* AlInN3Sc (No. 156), uniaxial strain ∥ [1-100]: -3%: DFT (LDA) calculated lowest direct bandgap 1.928 eV